Calculated properties

formula  case  method  remark  result
parallel bilayer of H-WTe2 on GaS midway between AbbA BcB and AbbA CaC stacking  stacking sequence read from the bottom up, capital letters denote anions, lattice-matched by strain  optB86b-vdW  not checked against measurements; sensitive to the choice of valence shells  energy relative to AbbA BcB stacking 8.04 meV per unit cell; interlayer distance between facing atomic planes 3.436 Å
fluorine-doped 2H-MoSe2 (P63/mmc) at a doping level of 6.7×10²⁰ atoms/cm³ (2.08% Se-site substitution)  bulk layered crystal, periodic array of neutral dopants, at the undoped r2SCAN+rVV10 lattice, a competing form, site symmetry 3m  r²SCAN+rVV10  not checked against measurements  energy relative to the preferred form with site symmetry m 0.21 eV; average F nearest-neighbor distance 2.273 Å; F offset from the regular lattice position 0.41 Å; magnetic moment per impurity atom 0.92 μ_B